First-principles data

crystal, case, functional, remark, result
the gas-phase dissociation Ti(SiMe3)(OMe)3⁺ (rearranged) → Ti(SiMe3)(OMe)2⁺ (rearranged) + OCH3, -, ωB97M-V//ωB97X-D3(BJ), not checked against measurements, dissociation energy at 0 K 5.08 eV
"freestanding ZrO2 membrane with (010) faces and 6 cation layers, derived from the polar oIII polymorph (Pca2_1)", "polar axis: c, supercell: 2×1 (54 Å²), surfaces: bare, defects per supercell: 2 Y_Zr + 1 V_O, dopant position: outermost cation layer", r²SCAN on r²SCAN+rVV10 geometries, the same calculation in r2SCAN+rVV10 missed its lab check; the doped film is only metastable with the dopants in the middle; includes a rearrangement of a face with the dopants in the middle, segregation energy from the film's middle (negative if favorable) 0.206 eV per Y